Relaxed structures from a DFT study of a Ga vacancy near the interface of pseudomorphic Al0.25Ga0.75N on GaN(0001)

They can include metastable forms and reference structures, such as a clean host or a free molecule. Learned potentials proposed many of the starting structures, and made any amorphous part.

A periodic cell (Al40Ga279N320, charge +4, net moment 1 μB), relaxed in HSE06:
639
Lattice="12.7344 11.0283 0 -12.7344 11.0283 0 0 0 25.7721" pbc="T T T"
N 0.003 1.841 0.715
N -4.775 4.595 0.712
N -1.587 4.595 0.712
N 1.594 4.596 0.715
N 4.782 4.599 0.712
N -6.365 7.353 0.667
N -3.18 7.355 0.711
N 0.006 7.352 0.668
N 3.193 7.353 0.71
N 6.374 7.351 0.664
N -11.139 10.11 0.716
N -7.959 10.11 0.713
N -4.771 10.11 0.712
N -1.59 10.109 0.712
N 1.599 10.107 0.715
N 4.781 10.105 0.711
N 7.962 10.106 0.711
N 11.14 10.108 0.716
N -9.547 12.869 0.671
N -6.364 12.872 0.716
N -3.181 12.868 0.672
N 0.003 12.868 0.715
N 3.187 12.865 0.671
N 6.37 12.868 0.717
N 9.552 12.866 0.672
N -4.775 15.627 0.713
N -1.588 15.624 0.718
N 1.592 15.622 0.716
N 4.779 15.623 0.714
N -3.185 18.382 0.713
N 0 18.38 0.672
N 3.185 18.384 0.715
Ga -3.182 3.673 1.34
Ga 3.187 3.672 1.343
Ga -4.778 6.437 1.338
Ga -1.584 6.437 1.338
Ga 1.591 6.438 1.341
Ga 4.786 6.438 1.346
Ga -6.365 9.184 1.339
Ga 0.003 9.185 1.34
Ga 6.371 9.184 1.345
Ga -7.962 11.95 1.342
Ga -4.768 11.949 1.343
Ga -1.593 11.949 1.342
Ga 4.773 11.949 1.342
Ga -11.136 11.951 1.343
Ga 1.6 11.95 1.342
Ga 7.966 11.95 1.343
Ga 11.14 11.952 1.342
Ga -3.181 14.699 1.345
Ga 3.187 14.699 1.342
Ga -1.585 17.466 1.346
Ga 1.59 17.465 1.343
Ga 4.783 17.465 1.34
Ga 0.002 20.214 1.343
Ga 0.001 3.678 1.353
Ga -9.549 9.191 1.355
Ga -3.181 9.19 1.351
Ga 3.189 9.19 1.355
Ga 9.552 9.191 1.358
Ga -6.365 14.706 1.358
Ga 0.004 14.704 1.357
Ga 6.37 14.707 1.354
Ga -4.778 17.466 1.35
N -3.184 3.674 3.294
N 0 3.676 3.302
N 3.186 3.676 3.297
N -4.778 6.434 3.292
N -1.59 6.434 3.292
N 1.593 6.436 3.296
N 4.78 6.436 3.301
N -9.552 9.19 3.303
N -6.368 9.188 3.293
N -3.184 9.191 3.3
N 0 9.189 3.293
N 3.186 9.189 3.307
N 6.368 9.185 3.301
N 9.548 9.188 3.309
N -11.141 11.948 3.296
N -7.961 11.948 3.295
N -4.774 11.949 3.295
N -1.594 11.949 3.295
N 1.593 11.949 3.296
N 4.774 11.945 3.298
N 7.96 11.945 3.298
N 11.14 11.947 3.296
N -6.367 14.707 3.308
N -3.186 14.704 3.299
N -0.001 14.705 3.305
N 3.183 14.702 3.296
N 6.367 14.704 3.303
N -4.779 17.464 3.304
N -1.593 17.464 3.3
N 1.588 17.463 3.296
N 4.776 17.462 3.294
N -0.001 20.216 3.297
Ga -0.001 1.837 3.931
Ga -4.775 4.597 3.929
Ga -1.594 4.596 3.928
Ga 1.591 4.595 3.928
Ga 4.774 4.597 3.937
Ga -6.368 7.352 3.932
Ga -3.185 7.351 3.927
Ga -0.002 7.352 3.931
Ga 3.184 7.351 3.935
Ga 6.367 7.353 3.945
Ga -11.144 10.109 3.932
Ga -7.959 10.108 3.93
Ga -4.777 10.108 3.929
Ga -1.592 10.109 3.929
Ga 1.59 10.11 3.929
Ga 4.778 10.11 3.937
Ga 7.957 10.11 3.938
Ga 11.144 10.11 3.933
Ga -9.551 12.865 3.933
Ga -6.368 12.863 3.93
Ga -3.184 12.865 3.934
Ga -0.001 12.866 3.932
Ga 3.183 12.867 3.934
Ga 6.367 12.867 3.93
Ga 9.551 12.867 3.934
Ga -4.774 15.625 3.939
Ga -1.592 15.624 3.933
Ga 1.592 15.625 3.933
Ga 4.774 15.625 3.93
Ga -3.185 18.379 3.941
Ga 0 18.381 3.936
Ga 3.183 18.379 3.931
N -0.004 1.836 5.888
N -4.778 4.595 5.886
N -1.596 4.595 5.885
N 1.587 4.593 5.886
N 4.771 4.598 5.899
N 3.184 7.349 5.899
N -6.371 7.351 5.887
N -3.187 7.351 5.884
N -0.004 7.352 5.886
N 6.365 7.352 5.91
N -11.148 10.107 5.89
N -7.963 10.107 5.886
N -4.779 10.108 5.885
N -1.595 10.109 5.885
N 1.588 10.11 5.887
N 4.777 10.107 5.9
N 7.952 10.107 5.902
N 11.14 10.108 5.891
N -9.555 12.864 5.888
N -6.371 12.863 5.887
N -3.187 12.866 5.89
N -0.003 12.867 5.889
N 3.18 12.867 5.89
N 6.365 12.867 5.888
N 9.548 12.865 5.891
N -4.778 15.627 5.903
N -1.595 15.623 5.891
N 1.588 15.624 5.89
N 4.771 15.624 5.887
N -3.191 18.377 5.904
N -0.005 18.38 5.893
N 3.178 18.379 5.888
Ga -3.188 3.678 6.516
Ga -0.007 3.674 6.516
Ga 3.174 3.671 6.513
Ga -4.779 6.433 6.516
Ga -1.598 6.433 6.515
Ga 1.583 6.43 6.513
Ga 4.773 6.433 6.532
Ga -9.555 9.188 6.519
Ga -6.371 9.188 6.517
Ga -3.188 9.188 6.516
Ga -0.005 9.19 6.515
Ga 3.176 9.193 6.515
Ga 6.364 9.189 6.536
Ga 9.551 9.192 6.521
Ga -11.148 11.944 6.518
Ga -7.964 11.942 6.516
Ga -4.778 11.942 6.516
Ga -1.594 11.945 6.517
Ga 1.587 11.949 6.518
Ga 11.139 11.946 6.52
Ga 4.772 11.953 6.516
Ga 7.955 11.952 6.518
Ga -6.371 14.697 6.515
Ga -3.181 14.701 6.519
Ga -0.002 14.704 6.521
Ga 3.18 14.707 6.519
Ga 6.364 14.708 6.517
Ga -4.78 17.461 6.536
Ga -1.591 17.458 6.521
Ga 1.589 17.461 6.522
Ga 4.771 17.462 6.519
Ga -0.003 20.217 6.524
N -3.19 3.677 8.476
N -0.009 3.673 8.479
N 3.171 3.669 8.474
N -4.783 6.433 8.475
N -1.6 6.432 8.474
N 1.58 6.429 8.474
N 4.775 6.435 8.518
N -9.559 9.187 8.481
N -6.374 9.188 8.476
N -3.189 9.188 8.477
N -0.006 9.189 8.475
N 3.173 9.194 8.479
N 6.362 9.183 8.524
N 9.549 9.191 8.487
N -11.152 11.942 8.478
N -7.967 11.941 8.475
N -4.78 11.942 8.475
N -1.595 11.944 8.476
N 1.585 11.95 8.478
N 11.136 11.944 8.483
N 4.769 11.954 8.477
N 7.953 11.951 8.481
N -6.374 14.694 8.48
N -3.183 14.7 8.482
N -0.007 14.705 8.486
N 3.176 14.708 8.479
N 6.361 14.706 8.48
N -4.788 17.463 8.524
N -1.596 17.459 8.484
N 1.582 17.462 8.484
N 4.767 17.461 8.478
N -0.009 20.214 8.487
Ga -0.006 1.835 9.106
Ga -4.781 4.599 9.105
Ga -1.601 4.597 9.103
Ga 1.581 4.591 9.101
Ga 4.762 4.572 9.088
Ga -3.193 7.35 9.104
Ga -6.375 7.35 9.104
Ga -0.014 7.352 9.098
Ga 3.156 7.357 9.09
Ga 6.359 7.351 9.134
Ga -11.149 10.105 9.108
Ga -7.965 10.102 9.105
Ga -4.783 10.103 9.104
Ga -1.599 10.106 9.104
Ga 1.576 10.115 9.103
Ga 4.755 10.124 9.094
Ga 7.968 10.123 9.101
Ga 11.143 10.111 9.116
Ga -6.374 12.848 9.1
Ga -9.56 12.855 9.099
Ga -3.187 12.855 9.1
Ga -0.008 12.866 9.107
Ga 3.173 12.874 9.102
Ga 6.361 12.873 9.105
Ga 9.548 12.873 9.103
Ga -4.778 15.6 9.093
Ga -1.595 15.624 9.114
Ga 1.587 15.626 9.111
Ga 4.768 15.627 9.107
Ga -3.173 18.385 9.101
Ga -0.005 18.378 9.115
Ga 3.177 18.377 9.11
N -0.008 1.832 11.07
N -4.781 4.598 11.068
N -1.601 4.598 11.066
N 1.583 4.592 11.068
N 4.754 4.563 11.055
N -6.378 7.349 11.063
N -3.195 7.348 11.066
N -0.017 7.353 11.06
N 3.146 7.358 11.058
N -11.157 10.102 11.072
N -7.967 10.101 11.068
N -4.786 10.103 11.067
N -1.598 10.106 11.067
N 1.577 10.115 11.068
N 4.75 10.132 11.062
N 7.974 10.129 11.075
N 11.133 10.107 11.088
N -6.377 12.847 11.065
N -9.563 12.85 11.061
N -3.189 12.851 11.062
N -0.011 12.866 11.072
N 3.169 12.875 11.064
N 6.36 12.867 11.072
N 9.55 12.874 11.065
N -4.777 15.589 11.063
N -1.604 15.631 11.086
N 1.582 15.628 11.076
N 4.763 15.626 11.07
N -3.173 18.385 11.075
N -0.015 18.376 11.084
N 3.17 18.373 11.074
N 6.356 7.35 11.261
Ga 4.673 6.376 11.63
Ga 6.358 9.293 11.639
Ga -4.702 17.402 11.635
Ga 3.154 3.645 11.69
Ga -3.191 3.685 11.697
Ga -0.016 3.672 11.684
Ga -4.788 6.436 11.698
Ga -1.607 6.435 11.696
Ga 1.552 6.427 11.691
Ga -9.56 9.184 11.689
Ga -6.376 9.181 11.698
Ga -3.193 9.185 11.686
Ga -0.013 9.188 11.695
Ga 3.16 9.199 11.68
Ga 9.552 9.19 11.707
Ga -11.154 11.937 11.698
Ga -7.973 11.931 11.694
Ga -4.78 11.933 11.696
Ga -1.597 11.938 11.698
Ga 1.582 11.954 11.697
Ga 4.756 11.978 11.695
Ga 7.962 11.979 11.697
Ga 11.134 11.952 11.701
Ga -6.383 14.675 11.669
Ga -3.173 14.672 11.693
Ga -0.004 14.703 11.694
Ga 3.173 14.712 11.7
Ga 6.359 14.716 11.687
Ga -1.59 17.462 11.727
Ga 1.582 17.462 11.71
Ga 4.768 17.464 11.701
Ga -0.005 20.213 11.709
Al 6.345 7.348 13.54
N -0.011 3.673 13.64
N 4.761 6.426 13.645
N -9.566 9.185 13.643
N -3.19 9.188 13.64
N 3.178 9.19 13.641
N -6.389 14.687 13.626
N 6.358 14.711 13.642
N -3.191 3.647 13.664
N 3.168 3.629 13.663
N 1.549 6.447 13.663
N -4.816 6.452 13.664
N -1.571 6.451 13.662
N -6.376 9.152 13.664
N -0.003 9.155 13.663
N 6.36 9.184 13.657
N 9.528 9.167 13.691
N -11.127 11.955 13.665
N -8.002 11.953 13.662
N -4.754 11.958 13.666
N -1.626 11.959 13.665
N 1.614 11.967 13.666
N 4.736 11.971 13.668
N 7.983 11.974 13.67
N 11.101 11.959 13.67
N -3.187 14.657 13.661
N -0.016 14.709 13.652
N 3.171 14.677 13.668
N -4.811 17.443 13.659
N -1.622 17.491 13.731
N 1.531 17.482 13.68
N 4.79 17.481 13.667
N -0.017 20.178 13.679
Ga 4.76 4.567 14.239
Ga 3.156 7.358 14.245
Ga 4.753 10.123 14.25
Ga -4.793 15.588 14.222
Ga -0.006 1.838 14.273
Ga -4.784 4.602 14.276
Ga -1.599 4.599 14.273
Ga 1.574 4.587 14.264
Al -6.378 7.349 14.264
Ga -3.195 7.352 14.274
Al -0.018 7.354 14.253
Ga -11.149 10.101 14.279
Ga -7.97 10.092 14.273
Ga -4.782 10.096 14.275
Ga -1.602 10.101 14.272
Ga 1.576 10.115 14.273
Ga 7.957 10.133 14.26
Ga 11.141 10.112 14.279
Al -9.564 12.847 14.253
Ga -6.381 12.84 14.265
Al -3.189 12.847 14.257
Ga -0.01 12.867 14.275
Al 3.168 12.878 14.257
Ga 6.357 12.886 14.27
Al 9.551 12.881 14.258
Ga -1.603 15.614 14.282
Ga 1.579 15.626 14.281
Ga 4.766 15.63 14.277
Ga -3.259 18.369 14.313
Al -0.026 18.383 14.283
Ga 3.168 18.379 14.279
N 0.003 1.876 16.235
N -4.808 4.582 16.236
N -1.558 4.587 16.234
N 1.562 4.579 16.233
N 4.797 4.553 16.217
N -6.377 7.349 16.162
N -3.19 7.386 16.235
N -0.01 7.359 16.154
N 3.182 7.394 16.219
N -11.124 10.082 16.241
N -7.999 10.074 16.234
N -4.749 10.083 16.237
N -1.621 10.082 16.234
N 1.628 10.09 16.235
N 4.74 10.1 16.222
N 8.002 10.138 16.235
N 11.11 10.095 16.242
N -9.559 12.843 16.155
N -3.18 12.839 16.162
N -6.385 12.869 16.234
N -0.005 12.9 16.238
N 3.166 12.88 16.157
N 6.359 12.914 16.237
N 9.566 12.888 16.159
N -4.81 15.327 16.153
N 1.547 15.612 16.243
N 4.795 15.611 16.238
N -0.054 18.382 16.186
N 3.163 18.411 16.239
N -1.573 15.608 16.256
N -3.359 18.388 16.447
Ga 3.13 3.605 16.84
Ga -3.18 3.698 16.844
Al -0.011 3.678 16.836
Ga -4.79 6.443 16.842
Ga -1.601 6.442 16.841
Ga 1.519 6.429 16.839
Al -9.559 9.18 16.84
Ga -6.372 9.172 16.84
Al -3.186 9.184 16.836
Ga -0.003 9.185 16.841
Al 3.173 9.202 16.846
Ga -11.149 11.935 16.844
Ga -7.984 11.913 16.836
Ga -4.772 11.927 16.836
Ga -1.586 11.927 16.839
Ga 1.592 11.954 16.843
Ga 4.739 12.025 16.845
Ga 11.146 11.978 16.847
Ga 7.986 12.052 16.85
Al -6.42 14.639 16.843
Ga -3.134 14.644 16.845
Al 0.01 14.695 16.846
Ga 3.175 14.716 16.845
Al 6.361 14.731 16.839
Ga 1.578 17.466 16.849
Ga 4.774 17.47 16.843
Ga 4.463 6.241 16.933
Al 9.562 9.311 16.896
Ga -1.556 17.42 16.916
Ga 0.001 20.214 16.861
Ga 6.376 9.572 16.951
N 8.157 7.08 17.059
N -4.644 17.937 18.309
N 0.011 3.69 18.727
N -9.551 9.189 18.732
N -3.177 9.19 18.728
N 3.195 9.197 18.728
N -6.375 14.698 18.725
N 0.004 14.701 18.737
N 6.369 14.714 18.729
N 3.197 3.644 18.792
N -3.178 3.654 18.798
N 4.832 6.45 18.762
N -4.804 6.457 18.798
N -1.55 6.458 18.796
N 1.577 6.457 18.79
N 0.012 9.149 18.795
N -6.365 9.154 18.798
N 6.367 9.218 18.793
N 9.588 9.272 18.756
N -1.601 11.948 18.795
N -11.107 11.972 18.799
N -8.001 11.956 18.793
N -4.737 11.966 18.798
N 1.633 11.967 18.797
N 4.744 11.982 18.794
N 7.997 11.992 18.798
N 11.123 11.997 18.799
N -3.147 14.642 18.798
N 3.185 14.673 18.799
N -1.508 17.469 18.837
N 1.572 17.481 18.803
N 4.812 17.484 18.798
N 0.008 20.189 18.812
Al 6.335 7.426 19.316
Ga 0.015 1.867 19.416
Ga -4.779 4.603 19.412
Ga -1.58 4.602 19.412
Ga 1.585 4.595 19.416
Ga 4.78 4.564 19.445
Al -6.363 7.352 19.408
Ga -3.181 7.359 19.41
Al 0 7.355 19.41
Ga 3.157 7.392 19.432
Ga -11.119 10.113 19.419
Ga -7.966 10.086 19.414
Ga -4.764 10.086 19.411
Ga -1.59 10.087 19.412
Ga 1.59 10.115 19.414
Ga 4.728 10.153 19.443
Ga 11.191 10.166 19.439
Ga -6.386 12.797 19.42
Al -3.149 12.801 19.415
Al -9.553 12.86 19.414
Ga 0.012 12.868 19.417
Al 3.179 12.883 19.414
Ga 6.367 12.902 19.421
Al 9.565 12.896 19.417
Ga 1.596 15.623 19.418
Ga 4.785 15.629 19.413
Al 0.053 18.394 19.433
Ga 3.197 18.388 19.415
Ga -3.018 18.49 19.414
Ga 8.006 10.168 19.457
Ga -4.765 15.251 19.509
Ga -1.547 15.607 19.45
N 6.409 7.343 21.186
N -6.362 7.354 21.294
N 0.015 7.353 21.293
N -9.542 12.874 21.295
N -3.177 12.867 21.293
N 3.191 12.866 21.297
N 9.558 12.872 21.298
N -3.176 18.423 21.327
N 0.01 18.388 21.309
N 0.009 1.883 21.366
N -4.803 4.579 21.364
N -1.551 4.581 21.363
N 1.571 4.582 21.361
N 4.819 4.581 21.365
N -3.175 7.391 21.362
N 3.206 7.391 21.359
N -11.101 10.097 21.369
N -7.985 10.094 21.364
N -4.737 10.092 21.362
N -1.615 10.088 21.363
N 1.635 10.09 21.362
N 4.753 10.09 21.369
N 8.001 10.101 21.375
N 11.124 10.102 21.376
N -6.36 12.907 21.36
N 0.007 12.903 21.367
N 6.372 12.907 21.366
N -4.798 15.599 21.352
N -1.551 15.604 21.382
N 1.565 15.607 21.368
N 4.812 15.607 21.364
N 3.189 18.421 21.367
Ga -3.178 3.678 21.979
Al 0.004 3.682 21.98
Ga 3.179 3.665 21.988
Ga -4.778 6.441 21.976
Ga -1.578 6.441 21.977
Ga 1.589 6.438 21.984
Ga 4.806 6.444 21.962
Al -9.544 9.191 21.982
Ga -6.362 9.179 21.978
Al -3.177 9.188 21.977
Ga 0.007 9.18 21.98
Al 3.187 9.196 21.987
Ga 6.381 9.184 21.965
Al 9.567 9.207 21.985
Ga -7.969 11.945 21.985
Ga -4.76 11.942 21.984
Ga -1.585 11.942 21.984
Ga -11.13 11.956 21.983
Ga 1.609 11.952 21.982
Ga 4.774 11.965 21.99
Ga 7.974 11.975 21.993
Ga 11.144 11.968 21.99
Al -6.381 14.691 22.001
Ga -3.143 14.676 22.01
Al 0.02 14.699 21.99
Ga 3.193 14.699 21.981
Al 6.372 14.714 21.98
Ga -4.766 17.478 21.957
Ga -1.561 17.467 21.988
Ga 1.6 17.466 21.988
Ga 4.791 17.469 21.979
Ga 0.016 20.218 21.992
N -3.178 3.639 23.928
N 3.193 3.642 23.929
N 0.008 3.68 23.866
N -4.804 6.455 23.926
N -1.549 6.456 23.926
N 1.57 6.456 23.927
N 4.828 6.459 23.904
N 6.376 9.141 23.907
N -9.546 9.193 23.868
N -6.363 9.153 23.927
N -3.178 9.192 23.864
N 0.008 9.152 23.927
N 3.191 9.19 23.866
N 9.557 9.187 23.862
N -11.102 11.972 23.93
N -7.987 11.971 23.929
N -4.737 11.97 23.928
N -1.622 11.968 23.929
N 1.632 11.966 23.929
N 4.748 11.965 23.932
N 7.998 11.968 23.933
N 11.113 11.971 23.934
N -6.359 14.707 23.869
N -3.18 14.666 23.936
N 0.005 14.705 23.872
N 3.188 14.664 23.929
N 6.372 14.705 23.866
N -4.803 17.481 23.895
N -1.556 17.484 23.927
N 1.562 17.482 23.933
N 4.814 17.482 23.928
N 0.006 20.182 23.935
Ga 0.006 1.848 24.542
Ga -4.776 4.596 24.537
Ga -1.583 4.596 24.538
Ga 1.591 4.595 24.542
Ga 4.785 4.598 24.541
Al -6.362 7.353 24.545
Ga -3.179 7.358 24.535
Al 0.006 7.354 24.546
Ga 3.194 7.359 24.537
Al 6.377 7.353 24.545
Ga -11.13 10.11 24.543
Ga -7.958 10.105 24.54
Ga -4.766 10.103 24.538
Ga -1.592 10.104 24.538
Ga 1.601 10.107 24.542
Ga 4.778 10.106 24.538
Ga 7.969 10.108 24.537
Ga 11.145 10.111 24.544
Ga -6.362 12.867 24.546
Ga 0.006 12.87 24.543
Ga 6.372 12.877 24.545
Ga -4.775 15.624 24.544
Ga -1.576 15.623 24.548
Ga 1.596 15.621 24.543
Ga 4.785 15.623 24.539
Ga -3.178 18.388 24.542
Ga 3.19 18.388 24.541
Al -9.546 12.868 24.55
Al -3.179 12.861 24.554
Al 3.188 12.867 24.55
Al 9.556 12.872 24.552
Al 0.008 18.384 24.551
